Computed values

Calculations on HfZrO3S (Pmm2) with PBEsol yield an average volume per atom of 14.8 Å3/atom.